Computed values

| Formula | Symmetry | System | Functional | Remark | Result |
|---|---|---|---|---|---|
| AgCuO2 | P21/c | +1.8% shear, axes [100] and [010] | r2SCAN meta-GGA | - | energy relative to the unstrained cell 0.525 meV/atom; shear stress 0.807 GPa |
| CdTeMoO6 | P-421m | ε_[110] = +2%, uniaxial | rVV10 | - | energy relative to the unstrained cell 1.877 meV/atom; uniaxial stress, positive in tension 2.053 GPa |
| C6H8N10O10 | P-1 | -0.5% biaxial strain in the (001) plane | rVV10 | - | energy relative to the unstrained cell 0.052 meV/atom; mean in-plane stress, positive in tension -0.175 GPa |
| NpSi2 | C2/c | ε_biax = +4.5% in the (001) plane, all other strains zero | MACE-MPA-0 (machine-learned potential) | - | energy relative to the unstrained cell 46.10 meV/atom; mean in-plane stress, positive in tension 8.034 GPa |
| Ta4VWMn2 | P4/mmm | (001)-plane biaxial strain: +3% | r2SCAN meta-GGA | doubtful | energy relative to the unstrained cell 35.26 meV/atom |
| PtNi7 | Cmmm | +2.4% biaxial strain in the (001) plane | PET-OMat-S (machine-learned potential) | - | energy relative to the unstrained cell 8.830 meV/atom; mean in-plane stress, positive in tension 4.779 GPa |
| TiPtS2Se2 | P-3m1 | -2.25% biaxial strain in the (11-20) plane, other dimensions held | rVV10 | - | energy relative to the unstrained cell 7.473 meV/atom; mean in-plane stress, positive in tension -2.696 GPa |
| Cd6Zn2Se5Te3 | P3m1 | +1.5% shear, axes [0001] and [1-100] | r2SCAN meta-GGA | - | energy relative to the unstrained cell 0.279 meV/atom; shear stress 0.201 GPa |
| TiMo5Ir2 | P-4m2 | ε_[100] = +3%, uniaxial | MACE-MPA-0 (machine-learned potential) | - | energy relative to the unstrained cell 11.13 meV/atom; uniaxial stress, positive in tension 7.888 GPa |
| Al4GaN4As | I-4m2 | ε_[001] = +3%, uniaxial | PET-MAD-S 1.6 (machine-learned potential) | - | energy relative to the unstrained cell 5.280 meV/atom; uniaxial stress, positive in tension 4.593 GPa |
| LiS | P63/mmc | +3% biaxial strain in the (0001) plane | DFT (PBEsol) | - | energy relative to the unstrained cell 8.241 meV/atom; mean in-plane stress, positive in tension 2.798 GPa |
| LaAsO4 | I41/amd | (001)-plane biaxial strain: -1% | MACE-MPA-0+D3(BJ) (machine-learned potential) | - | energy relative to the unstrained cell 1.789 meV/atom; mean in-plane stress, positive in tension -1.931 GPa |
| C14H12Cl6Si2 | P-1 | ε_biax = +1.5% in the (001) plane, all other strains zero | r2SCAN+D3(BJ) | - | energy relative to the unstrained cell 0.393 meV/atom; mean in-plane stress, positive in tension 0.328 GPa |
| TiNbCu4Al2 | P4/mmm | ε_biax = +2% in the (001) plane, all other strains zero | r2SCAN meta-GGA | doubtful | energy relative to the unstrained cell 9.749 meV/atom |
| LaMoN3 | P21/m | (001)-plane biaxial strain: +1% | r2SCAN meta-GGA | - | energy relative to the unstrained cell 1.929 meV/atom; mean in-plane stress, positive in tension 1.918 GPa |
| orthorhombic perovskite BaTiO3 | - | +1.5% shear, axes [010] and [100] | r2SCAN meta-GGA | - | energy relative to the unstrained cell 1.133 meV/atom; shear stress 1.857 GPa |
| BiN2F5 | Immm | (100)-plane biaxial strain: +3% | r2SCAN+D3(BJ) | - | energy relative to the unstrained cell -0.632 meV/atom; mean in-plane stress, positive in tension 0.515 GPa |
| Ba6SSe3Te2 | C2/m | (100)-plane biaxial strain: -2.4% | PET-OMat-S+D3(BJ) (machine-learned potential) | - | energy relative to the unstrained cell 14.25 meV/atom; mean in-plane stress, positive in tension -2.704 GPa |
| tetragonal BaMoO4 | - | (001)-plane biaxial strain: -3% | DFT (PBEsol) | - | energy relative to the unstrained cell 10.89 meV/atom; mean in-plane stress, positive in tension -3.551 GPa |
| Ca2Cu3PdGe2P2 | C2 | (001)-plane biaxial strain: +0.8% | SevenNet-0 (machine-learned potential) | - | energy relative to the unstrained cell 0.493 meV/atom; mean in-plane stress, positive in tension 0.586 GPa |
| InCuAl2O4 | P-6m2 | ε_[11-20] = -0.75%, uniaxial | r2SCAN meta-GGA | - | energy relative to the unstrained cell 0.630 meV/atom; uniaxial stress, positive in tension -2.280 GPa |
| GeSiO4 | P-421m | +1.6% biaxial strain in the (100) plane, other dimensions held | DFT (PBEsol) | - | energy relative to the unstrained cell 8.298 meV/atom; mean in-plane stress, positive in tension 9.970 GPa |
| Ta2CoIrGe2 | Pmc21 | ε_biax = +2.4% in the (100) plane, all other strains zero | DFT (PBEsol) | - | energy relative to the unstrained cell 26.70 meV/atom; mean in-plane stress, positive in tension 11.76 GPa |
| AuRhGeS4 | Imma | ε_biax = -2.25% in the (100) plane, all other strains zero | HSE06 hybrid DFT | doubtful: two programs disagree under PBEsol | energy relative to the unstrained cell 15.81 meV/atom |